{"compound": "tetragonal barium cobalt ruthenium oxide (Ba2CoRuO6)", "space_group": "I4/mmm, tetragonal", "system": "double counting: following, kelvin: 600", "method": "PBEsol+DMFT at 600 K, paramagnetic", "DMFT band gap in the paramagnetic phase [eV]": 0.6, "max. long-lived local moment m_z (DMFT, PM phase) [μB]": 3.8, "max. local √⟨m_z²⟩ (DMFT) [μB]": 3.79}